[phonons alone in r2SCAN, at 300 K] ThTl3 in Pm-3m: electronic mean free path ℓ at T = 300 K = 8.9 nm
[phonons alone in PBEsol, at 300 K] CuS in Amm2: electronic mean free path ℓ at T = 300 K = 7.3 nm
[phonons alone in PBEsol, at 300 K] RaRh2Ge2 in I4/mmm: electronic mean free path ℓ at T = 300 K = 15.1 nm
[phonons alone in PBEsol, at 300 K] Zr2BCl in P63/mmc: electronic mean free path ℓ at T = 300 K = 12.9 nm
[phonons alone in PBEsol, at 300 K] TiSiS in P4/nmm: electronic mean free path ℓ at T = 300 K = 12.9 nm
[phonons alone in PBEsol, at 300 K] CsAuCd4As2 in R-3m: electronic mean free path ℓ at T = 300 K = 29.6 nm
[phonons alone in PBEsol, at 300 K] TiCo2Be in Fm-3m: electronic mean free path ℓ at T = 300 K = 41.1 nm
[phonons alone in PBEsol, at 300 K] LiAl2 in I4/mmm: electronic mean free path ℓ at T = 300 K = 14.6 nm
[phonons alone in PBEsol, at 300 K] CsAuZn2 in R-3m: electronic mean free path ℓ at T = 300 K = 8.0 nm
[phonons alone in PBEsol, at 300 K] PtAu in R-3m: electronic mean free path ℓ at T = 300 K = 26.6 nm
[phonons alone in PBEsol, at 300 K] ScPt2Ga in P63/mmc: electronic mean free path ℓ at T = 300 K = 5.6 nm
[phonons alone in PBEsol, at 300 K] Pd5InAl in P4/mmm: electronic mean free path ℓ at T = 300 K = 17.3 nm
[phonons alone in PBEsol, at 300 K] Pd5AlP in P4/mmm: electronic mean free path ℓ at T = 300 K = 26.7 nm
[phonons alone in PBEsol, at 300 K] RhTe2 in C2/m: electronic mean free path ℓ at T = 300 K = 21.0 nm
[phonons alone in PBEsol, at 300 K] Re3N in P-6m2: electronic mean free path ℓ at T = 300 K = 6.8 nm
[phonons alone in PBEsol, at 300 K] PaRhGa2 in Cmcm: electronic mean free path ℓ at T = 300 K = 8.0 nm
[phonons alone in PBEsol, at 300 K] Sc2NF2 in P-3m1: electronic mean free path ℓ at T = 300 K = 7.7 nm
[phonons alone in PBEsol, at 300 K] ScPd3Ag in Cmmm: electronic mean free path ℓ at T = 300 K = 26.7 nm
[phonons alone in PBEsol, at 300 K] CaGaN in P4/nmm: electronic mean free path ℓ at T = 300 K = 18.2 nm
[phonons alone in r2SCAN, at 300 K] ThRh2 in P63/mmc: electronic mean free path ℓ at T = 300 K = 11.0 nm
[phonons alone in PBEsol, at 300 K] ZrCu4Ag in F-43m: electronic mean free path ℓ at T = 300 K = 3.9 nm
[phonons alone in PBEsol, at 300 K] Li3In in P4/mmm: electronic mean free path ℓ at T = 300 K = 7.1 nm
[phonons alone in PBEsol, at 300 K] ThTe in P-6m2: electronic mean free path ℓ at T = 300 K = 8.5 nm
[phonons alone in PBEsol, at 300 K] LaCl in P63/mmc: electronic mean free path ℓ at T = 300 K = 11.6 nm